Computed values

trigonal Zn$_2$BeS$_3$ (P3m1, #156) by r²SCAN => lattice parameter a 3.691 Å, unit cell dimension c 9.077 Å
trigonal Al$_3$GaN$_4$ (P3m1, #156), $\mathrm{Zn_{Ga}}$ defect, 1 in 4 by PBEsol => lattice parameter a 3.124 Å, unit cell dimension c 10.14 Å, average of the 4 shortest interatomic distances from the doping site 1.988 Å, relative change in volume per atom 0.219 %